According to optB88-vdW on rev-vdW-DF2 geometries, an ordered monolayer of the sulfonic acid C18H38O3S (R-SO3H → RSO3* + ½ H2, R = octadecyl) on bare NiAl(110) (3.46 molecules per nm², 2 per cell) (remark: not checked against measurements) has a reaction energy per molecule (from the uncoated surface and the gas, negative if favourable) of -4.06 eV.

At the optB88-vdW on rev-vdW-DF2 geometries level, an ordered monolayer of the aminosilane C22H49NSi (O-H* + R-SiMe2(NMe2) → O-SiMe2R* + HNMe2, R = octadecyl) on α-Al2O3(1-102) (hydroxylated, terminal OH 4.1/nm², bridging OH 4.1/nm²) (surface density 2.05 molecules per nm², 1 in each cell) (remark: not checked against measurements) shows a reaction energy per molecule (from the uncoated surface and the gas, negative if favourable) of -3.04 eV.

At the rev-vdW-DF2 level, an ordered monolayer of the phosphonic acid C12H24F3O3P (R-PO(OH)2 → RPO3H* + H*, R = 12,12,12-trifluorododecyl, H* on a surface anion) on bare (10-10)-oriented AlN surface (surface density 2.59 molecules per nm², 2 in each cell) (remark: not checked against measurements; protons moved, so the layer isn't quite the equation's product) shows a reaction energy per molecule (from the uncoated surface and the gas, negative if favourable) of -7.26 eV and a reaction energy per area (from the uncoated surface and the gas, negative if favourable) of -18.8 eV/nm².